RPBE + transition-state theory with r2SCAN vibrations predicts that a single Si adatom on the mixed Si/Ta-terminated C40-TaSi2(11-20) surface (ideal cut, lowest-energy termination) (remark: the same calculation in r2SCAN missed its lab check on pure metals' adatoms; this ideal face wouldn't be stable in equilibrium) has a base-10 logarithm of the defect diffusion coefficient (cm²/s) across [001] at 300 °C of -10.3.

r2SCAN + transition-state theory with r2SCAN vibrations predicts that the Al-site vacancy at the Al/Cu-terminated (20-1) facet of CuAl (C2/m) (top atoms shifted to the lowest form found in the cut's own cell, cell with β = 125°) (remark: this method missed its lab check on pure metals' adatoms; its lowest form is Cu vacancy plus Cu on Al's site; this form of the face wouldn't be stable in equilibrium) has a log10 D_defect (cm²/s) at 300 °C, ∥ [0-10] of -8.8, a lg(δD) for surface mass transport parallel to [0-10], δD in cm³/s, T = 100 °C, stoichiometric crystal of -24.1, a lg(δD) for surface mass transport parallel to [0-10], δD in cm³/s, T = 300 °C, stoichiometric crystal of -19.1 and a lg(δD) for surface mass transport parallel to [0-10], δD in cm³/s, T = 400 °C, stoichiometric crystal of -17.8.

r2SCAN + transition-state theory with r2SCAN vibrations predicts that the Nb adatom on the Al-terminated D0_22-Al3Nb(110) surface (ideal cut, lowest-energy termination) (remark: this method missed its lab check on pure metals' adatoms; its lowest form is Nb on Al's site plus Al adatom; may include the magnetism of the slab's underside; uses lower magnetic states in which it wasn't relaxed) has a base-10 logarithm of the defect diffusion coefficient (cm²/s) across [-110] at 300 °C of -15.0, a log10 of the surface mass-transport diffusivity δD (cm³/s) at 100 °C across [-110], stoichiometric crystal of -58.3, a log10 of the surface mass-transport diffusivity δD (cm³/s) at 300 °C across [-110], stoichiometric crystal of -40.9 and a log10 of the surface mass-transport diffusivity δD (cm³/s) at 400 °C across [-110], stoichiometric crystal of -36.1.

RPBE + transition-state theory with r2SCAN vibrations gives the Os vacancy on Al-terminated CsCl-type OsAl(111) (ideal cut, lowest-energy termination) (remark: the same calculation in r2SCAN missed its lab check on pure metals' adatoms; may depend on the cell's size; this ideal face wouldn't be stable in equilibrium; uses lower magnetic states in which it wasn't relaxed) a log10 D of the defect itself, not weighted by its concentration, in cm²/s at 300 °C of -20.5.

PBEsol + transition-state theory with r2SCAN vibrations predicts that a Pd vacancy in Pd2Si (P-62m) (remark: the same calculation in r2SCAN missed its lab check on diffusion in compounds; the vibrations may not be converged with the k-points; the crystal distorts easily, so it may depend on the cell; may be far off, as the crystal is nearly unstable; an unusually small prefactor, for which the harmonic approximation is untested) has a log10 of the defect diffusivity in the basal plane in cm²/s at 300 °C of -15.0.

RPBE + transition-state theory with r2SCAN vibrations gives the Cu adatom on Al/Cu-terminated θ-CuAl2(101) (top atoms shifted to the lowest form found in the cut's own cell) (remark: the same calculation in r2SCAN missed its lab check on pure metals' adatoms; its lowest form is Cu on Al's site plus Al adatom; a lower path may exist; this form of the face wouldn't be stable in equilibrium; the path runs obliquely to this direction) a base-10 logarithm of the defect diffusion coefficient (cm²/s) across [-1-11] at 300 °C of -9.2, a log10 of the surface mass-transport diffusivity δD (cm³/s) at 100 °C across [-1-11], stoichiometric crystal of -23.7, a log10 of the surface mass-transport diffusivity δD (cm³/s) at 300 °C across [-1-11], stoichiometric crystal of -18.8 and a log10 of the surface mass-transport diffusivity δD (cm³/s) at 400 °C across [-1-11], stoichiometric crystal of -17.5.

PBEsol + transition-state theory with r2SCAN vibrations predicts that the Si vacancy in the terminating Si layer of C49 ZrSi2(021) (ideal cut) (remark: the same calculation in r2SCAN missed its lab check on pure metals' adatoms; another, rearranged cut of this plane is lower; this ideal face wouldn't be stable in equilibrium) has a log10 D_defect (cm²/s) at 300 °C, ∥ [100] of -10.5, a lg(δD) for surface mass transport parallel to [100], δD in cm³/s, T = 100 °C, stoichiometric crystal of -29.8, a lg(δD) for surface mass transport parallel to [100], δD in cm³/s, T = 300 °C, stoichiometric crystal of -22.9 and a lg(δD) for surface mass transport parallel to [100], δD in cm³/s, T = 400 °C, stoichiometric crystal of -20.9.

r2SCAN + transition-state theory with r2SCAN vibrations predicts that V_Ni–V_Si complex in Ni2Si (Pnma) (remark: this method missed its lab check on diffusion in compounds; a lower path may exist) has a log10(D_defect,b / cm² s⁻¹) at 300 °C of -12.0.

PBEsol + transition-state theory with r2SCAN vibrations gives the Ni adatom on Al/Ni-terminated D513 Ni2Al3(01-11) (ideal cut, lowest-energy termination) (remark: the same calculation in r2SCAN missed its lab check on pure metals' adatoms; a lower form of the defect may exist; this ideal face wouldn't be stable in equilibrium) a base-10 logarithm of the defect diffusion coefficient (cm²/s) across [100] at 300 °C of -17.3, a log10 of the surface mass-transport diffusivity δD (cm³/s) at 100 °C across [100], stoichiometric crystal of -52.1, a log10 of the surface mass-transport diffusivity δD (cm³/s) at 300 °C across [100], stoichiometric crystal of -36.9 and a log10 of the surface mass-transport diffusivity δD (cm³/s) at 400 °C across [100], stoichiometric crystal of -32.7.

PBEsol + transition-state theory with r2SCAN vibrations predicts that the Ta adatom on Si/Ta-terminated CuAl2-type Ta2Si(110) (ideal cut, lowest-energy termination) (remark: the same calculation in r2SCAN missed its lab check on pure metals' adatoms; its lowest form is Ta on Si's site plus Si adatom; this ideal face wouldn't be stable in equilibrium) has a log10 D_defect (cm²/s) at 300 °C, ∥ [001] of -21.3, a lg(δD) for surface mass transport parallel to [001], δD in cm³/s, T = 100 °C, stoichiometric crystal of -57.3, a lg(δD) for surface mass transport parallel to [001], δD in cm³/s, T = 300 °C, stoichiometric crystal of -40.7 and a lg(δD) for surface mass transport parallel to [001], δD in cm³/s, T = 400 °C, stoichiometric crystal of -36.0.

RPBE + transition-state theory with r2SCAN vibrations predicts that the Al monovacancy on the Ca termination of C15-type Al2Ca(111) (top atoms shifted to the lowest form found in the cut's own cell) (remark: the same calculation in r2SCAN missed its lab check on pure metals' adatoms; this form of the face wouldn't be stable in equilibrium) has a log10 D of the defect itself, not weighted by its concentration, in cm²/s at 300 °C of -18.5, a log₁₀ δD (surface mass transport, cm³/s, 100 °C, stoichiometric) of -52.3, a log₁₀ δD (surface mass transport, cm³/s, 300 °C, stoichiometric) of -36.2 and a log₁₀ δD (surface mass transport, cm³/s, 400 °C, stoichiometric) of -31.7.

RPBE + transition-state theory with r2SCAN vibrations predicts that Zr_Al–V_Al defect complex in Zr4Al3 (P6/mmm) (remark: the same calculation in r2SCAN missed its lab check on diffusion in compounds) has a log10 of the defect diffusivity in the basal plane in cm²/s at 300 °C of -17.9.

PBEsol + transition-state theory with r2SCAN vibrations gives the Al-site vacancy at the Al/Rh-terminated surface of the CsCl-type RhAl(110) slab (ideal cut) (remark: the same calculation in r2SCAN missed its lab check on pure metals' adatoms) a log10 D_defect (cm²/s) at 300 °C, ∥ [001] of -12.7, a lg(δD) for surface mass transport parallel to [001], δD in cm³/s, T = 100 °C, stoichiometric crystal of -52.2, a lg(δD) for surface mass transport parallel to [001], δD in cm³/s, T = 300 °C, stoichiometric crystal of -37.3 and a lg(δD) for surface mass transport parallel to [001], δD in cm³/s, T = 400 °C, stoichiometric crystal of -33.2.

RPBE + transition-state theory with r2SCAN vibrations gives a surface Si vacancy on Ir/Si-terminated IrSi(010) (MnP structure) (ideal cut) (remark: the same calculation in r2SCAN missed its lab check on pure metals' adatoms; the perfect crystal would probably distort at 0 K; a lower path may exist; this ideal face wouldn't be stable in equilibrium; the crystal distorts easily, so it may depend on the cell) a base-10 logarithm of the defect diffusion coefficient (cm²/s) across [100] at 300 °C of -12.1.

RPBE + transition-state theory with r2SCAN vibrations gives the Rh surface vacancy at the fcc Rh (100) surface (ideal cut) (remark: the same calculation in r2SCAN missed its lab check on pure metals' adatoms) a log10 D of the defect itself, not weighted by its concentration, in cm²/s at 300 °C of -9.9, a log10 of the surface mass-transport diffusion coefficient δD in cm³/s at 100 °C of -29.7, a log10 of the surface mass-transport diffusion coefficient δD in cm³/s at 300 °C of -22.4 and a log10 of the surface mass-transport diffusion coefficient δD in cm³/s at 400 °C of -20.3.

RPBE + transition-state theory with r2SCAN vibrations gives V_Al–V_Sc complex in Al3Sc (Pm-3m) (remark: the same calculation in r2SCAN missed its lab check on diffusion in compounds; a lower path may exist) a lg D of the migrating defect, D in cm² s⁻¹, 300 °C of -16.5.

RPBE + transition-state theory with r2SCAN vibrations predicts that interstitial Hf in HfSi (Pnma) (remark: the same calculation in r2SCAN missed its lab check on diffusion in compounds; its lowest form is Hf on Si's site plus Si interstitial; a lower path may exist) has a log10(D_defect,b / cm² s⁻¹) at 300 °C of -18.9.

RPBE + transition-state theory with r2SCAN vibrations predicts that the Ni vacancy on Ni/Si-terminated fluorite NiSi2(331) (ideal cut, lowest-energy termination) (remark: the same calculation in r2SCAN missed its lab check on pure metals' adatoms; its lowest form is Si vacancy plus Si on Ni's site; a lower path may exist; this ideal face wouldn't be stable in equilibrium) has a log10 D_defect (cm²/s) at 300 °C, ∥ [-110] of -13.0.

RPBE + transition-state theory with r2SCAN vibrations gives the Au adatom on (10-1)-oriented P21/m AuAl with a mixed Al/Au top layer (ideal cut, lowest-energy termination, cell with β = 92°) (remark: the same calculation in r2SCAN missed its lab check on pure metals' adatoms; may depend on the cell's size; this ideal face wouldn't be stable in equilibrium) a log10 D_defect (cm²/s) at 300 °C, ∥ [010] of -4.1.

RPBE + transition-state theory with r2SCAN vibrations gives the Ru vacancy on Ru/Si-terminated CsCl-type RuSi(110) (ideal cut) (remark: the same calculation in r2SCAN missed its lab check on pure metals' adatoms) a base-10 logarithm of the defect diffusion coefficient (cm²/s) across [001] at 300 °C of -26.7, a log10 of the surface mass-transport diffusivity δD (cm³/s) at 100 °C across [001], stoichiometric crystal of -52.4, a log10 of the surface mass-transport diffusivity δD (cm³/s) at 300 °C across [001], stoichiometric crystal of -37.2 and a log10 of the surface mass-transport diffusivity δD (cm³/s) at 400 °C across [001], stoichiometric crystal of -33.0.

r2SCAN + transition-state theory with r2SCAN vibrations gives interstitial Os in Os2Al3 (I4/mmm) (remark: this method missed its lab check on diffusion in compounds; its lowest form is Os on Al's site plus Al interstitial; a lower path may exist; uses lower magnetic states in which it wasn't relaxed) a log10 of the defect diffusivity in the basal plane in cm²/s at 300 °C of -7.5.

RPBE + transition-state theory with r2SCAN vibrations gives Ca_Si–V_Si defect complex in CaSi (Cmcm) (remark: the same calculation in r2SCAN missed its lab check on diffusion in compounds; a lower path may exist; uses lower magnetic states in which it wasn't relaxed) a log10(D_defect,b / cm² s⁻¹) at 300 °C of -22.9.

RPBE + transition-state theory with r2SCAN vibrations predicts that Ti on Si's site paired with one Si vacancy in Ti5Si3 (P63/mcm) (remark: the same calculation in r2SCAN missed its lab check on diffusion in compounds; a lower path may exist) has a log10 of the defect diffusivity in the basal plane in cm²/s at 300 °C of -28.5.

PBEsol + transition-state theory with r2SCAN vibrations predicts that the Ru vacancy on hcp Ru(10-11) (ideal cut, lowest-energy termination) (remark: the same calculation in r2SCAN missed its lab check on pure metals' adatoms) has a base-10 logarithm of the defect diffusion coefficient (cm²/s) across [010] at 300 °C of -14.2, a log10 δD_s (cm³/s) at 100 °C, ⊥ [010] of -46.6, a log10 δD_s (cm³/s) at 300 °C, ⊥ [010] of -33.2 and a log10 δD_s (cm³/s) at 400 °C, ⊥ [010] of -29.5.